DFT results

- BaSrAuAs (space group F-43m), temperature: 300: r2SCAN+rVV10 lattice contribution to the thermal conductivity at 300 K, maximized over direction (Boltzmann equation, r2SCAN functional) 0.97 W m⁻¹ K⁻¹, average lattice thermal conductivity κL at 300 K without isotope scattering (Boltzmann transport equation, r2SCAN) 0.97 W m⁻¹ K⁻¹, 4ph scattering rate Γ_4ph normalised by the total rate for heat-carrying modes at 300 K (BTE with r2SCAN force constants) 12.3 %, phonon MFP at 50% of cumulative κL at 300 K from the Boltzmann transport equation with r2SCAN 3.9 nm, lattice thermal conductivity κa at 300 K from r2SCAN BTE calculations 0.97 W m⁻¹ K⁻¹, lattice contribution to the thermal conductivity along b at 300 K (Boltzmann transport, r2SCAN meta-GGA) 0.97 W m⁻¹ K⁻¹
- Mg4Zr13O30 (space group P-1), temperature: 300: r2SCAN lattice contribution to the thermal conductivity at 300 K, maximized over direction (Boltzmann equation, r2SCAN functional) 1.74 W m⁻¹ K⁻¹, average lattice thermal conductivity κL at 300 K without isotope scattering (Boltzmann transport equation, r2SCAN) 1.50 W m⁻¹ K⁻¹, 4ph scattering rate Γ_4ph normalised by the total rate for heat-carrying modes at 300 K (BTE with r2SCAN force constants) 17.9 %, phonon MFP at 50% of cumulative κL at 300 K from the Boltzmann transport equation with r2SCAN 2.0 nm, lattice thermal conductivity κa at 300 K from r2SCAN BTE calculations 1.54 W m⁻¹ K⁻¹, lattice contribution to the thermal conductivity along b at 300 K (Boltzmann transport, r2SCAN meta-GGA) 1.65 W m⁻¹ K⁻¹